r2SCANh predicts that Cs2OsO2Cl4 (space group C2/m) has a volume per atom of 27.2 Å3/atom. r2SCAN-L gives TiAl2Si2 (space group P-3m1) a volume per atom of 16.8 Å3/atom.